* Ta transport along the (20-21)/[1-210] symmetric tilt grain boundary in hexagonal close-packed Ru: PBEsol (remark: the same calculation in r2SCAN missed its lab check) Q along [1-210] (formation + migration) 3.57 eV, Q along [10-1-4] (formation + migration) 4.85 eV, minimum activation energy over directions, referenced to bulk diffusion -1.79 eV, Qgb,min − Q_bulk + E_seg -2.36 eV
* diffusion of B along the boundary of a Σ7 (321)[-111] symmetric tilt bicrystal of fcc Ir: RPBE (remark: the same calculation in r2SCAN missed its lab check) Q along [-111] (formation + migration) 0.87 eV, Q along [1-45] (formation + migration) 1.69 eV, minimum activation energy over directions, referenced to bulk diffusion -1.39 eV, Qgb,min − Q_bulk + E_seg -2.88 eV
* W migration along the Ti-terminated Ir(111)/TiN(111) coincidence interface, matched at 16:13 surface cells, rotated by 13.9°, TiN strained by 0.8% and 0.8%: PBEsol (remark: the same calculation in r2SCAN missed its lab check; an idealized interface; metastable, as the host can rebuild around the defect) Q along [-101] (formation + migration) 4.67 eV, Q along [1-21] (formation + migration) 4.67 eV, minimum activation energy over directions, referenced to bulk diffusion -0.49 eV, Qgb,min − Q_bulk + E_seg -0.31 eV
* diffusion of N atoms along the Σ5 (210) symmetric tilt grain boundary ([001] tilt axis) in bcc Mo: r2SCAN (remark: this method missed its lab check; may depend on the cell's width) Q along [001] (formation + migration) 0.95 eV, minimum activation energy over directions, referenced to bulk diffusion 0.16 eV, Qgb,min − Q_bulk + E_seg -2.10 eV
* gold grain-boundary diffusion along the CSL Σ5 (210)[001] symmetric tilt boundary in face-centred cubic rhodium: r2SCAN (remark: this method missed its lab check) Q along [001] (formation + migration) 2.58 eV, Q along [1-20] (formation + migration) 2.75 eV, minimum activation energy over directions, referenced to bulk diffusion -0.86 eV, Qgb,min − Q_bulk + E_seg -1.64 eV